Crystal	Symmetry	Functional	Re(ε) at 633 nm	Imaginary permittivity ε″ at 633 nm
La3Ir2In4	P-6	DFT (r2SCAN)	4.3	25
orthorhombic Ga$_{2}$AuCu$_{4}$	Immm	DFT (r2SCAN)	-13	13
orthorhombic Al$_{2}$NiGd	Cmcm	DFT (r2SCAN)	-0.15	20
tetragonal CuPtNi	P4/nmm	DFT (r2SCAN)	-13	19
ScMg2Au	P4mm	DFT (r2SCAN)	-11	18
monoclinic Au$_{3}$RuLa$_{4}$	Pm	DFT (r2SCAN)	-2.9	17
tetragonal In$_{2}$Cu$_{2}$PdNiHf$_{2}$	P$\bar{4}$m2	DFT (r2SCAN)	-1.6	14
rhombohedral AlGa$_{2}$Au$_{4}$Sr	R$\bar{3}$m	DFT (r2SCAN)	-6.9	22
rhombohedral Ga$_{4}$Rh$_{2}$NiSr	R$\bar{3}$m	DFT (r2SCAN)	-7.4	13
rhombohedral Bi$_{3}$La$_{8}$AsTe$_{4}$	R$\bar{3}$m	r²SCAN+rVV10	8.5	5.3
monoclinic Y$_{4}$Sb$_{2}$AsTe	P2/m	r²SCAN+rVV10	9.3	7.9
monoclinic InCu$_{2}$Ba$_{2}$	C2/c	DFT (r2SCAN)	-9.0	12
orthorhombic Ga$_{3}$Au$_{2}$Pd	Pmc2$_{1}$	DFT (r2SCAN)	-7.2	30
tetragonal La$_{2}$SbTe	P4/mmm	r²SCAN+rVV10	7.2	6.1
tetragonal Zn$_{5}$Ag$_{4}$Pt	P4/mmm	DFT (r2SCAN)	-13	9.4
PdCuSb2	P-3m1	DFT (r2SCAN)	-21	19
Sc2CuAu2ZnAl2	P-4m2	DFT (r2SCAN)	-6.3	20
tetragonal Zn$_{4}$Ni$_{2}$La	P4$_{2}$/mnm	DFT (r2SCAN)	-4.5	22
orthorhombic AgPtMg$_{3}$	Cmcm	DFT (r2SCAN)	-12	12
tetragonal Pt$_{3}$Ca$_{5}$	I4/mcm	DFT (r2SCAN)	-4.2	14
tetragonal NiLi$_{2}$P$_{2}$	P4/mbm	DFT (r2SCAN)	8.5	4.0
Ca2MgAu2Ga3	Cm	DFT (r2SCAN)	-2.2	20
rhombohedral ordered Hg$_{0.5}$Cd$_{0.5}$Te$_{0.5}$Se$_{0.5}$	R3m	r²SCAN+rVV10	11	4.0
Nd7Pt3	P63mc	DFT (r2SCAN)	-6.4	18
La3Si2	Immm	DFT (r2SCAN)	-0.61	17
Ta2FeNi9	P4/mmm	DFT (r2SCAN)	3.0	36
tetragonal Zn$_{2}$TiSc	P4/mmm	DFT (r2SCAN)	5.6	20
hexagonal PdTiP	P$\bar{6}$2m	DFT (r2SCAN)	11	24
monoclinic Re$_{3}$P$_{4}$	C2/m	DFT (r2SCAN)	13	15
trigonal Zn$_{2}$Au$_{2}$AgMg	P$\bar{3}$m1	DFT (r2SCAN)	-24	10
rhombohedral Sn$_{5}$Ni$_{5}$NbTi$_{4}$	R3m	DFT (r2SCAN)	20	29
Ba2ZnGa3	Cm	DFT (r2SCAN)	5.6	25